With r²SCAN, we obtain for a dilute Ag dopant in HfGe₂ (Cmcm, #63) (remark: it replaces Ge) a solution energy referenced to the solute chemical potential at saturation of 0.24 eV and a volume change of -0.5 Å³ per solute atom. Calculations on a complex of a S substitutional and a B substitutional (S(Si)–B(Si)) in diamond cubic Si (Fd-3m, #227) with r²SCAN yield a (+/0) level relative to the valence band maximum of 0.52 eV.